DFT results

Task: estimate the GGA-PBEsol result for anatase TiO2 with 1 Ga for Ti and 1 Sb for Ti in 8 formula units (lowest arrangement found, stress-free, space group P-42m, the ideal anatase cell's axes a ≤ b) (remark: the same calculation in r2SCAN+rVV10 missed its lab check).
Answer: frequency of the soft mode polarized along a 249 1/cm, ω_soft (E ∥ b) 249 1/cm, c-axis soft-mode frequency 306 1/cm, a-axis soft-mode contribution normalized to the a-axis ionic dielectric constant 0.55, fractional soft-mode contribution to ε_ion along b 0.55 and soft-mode share of the c-axis lattice permittivity 0.29

Task: estimate the r2SCAN+rVV10 result for TbScO3 perovskite (orthorhombic Pnma, fully relaxed, pseudocubic setting with a ≤ b ≤ c) (remark: this method missed its lab check).
Answer: frequency of the soft mode polarized along a 172 1/cm, ω_soft (E ∥ b) 172 1/cm, c-axis soft-mode frequency 123 1/cm, a-axis soft-mode contribution normalized to the a-axis ionic dielectric constant 0.27, fractional soft-mode contribution to ε_ion along b 0.27 and soft-mode share of the c-axis lattice permittivity 0.64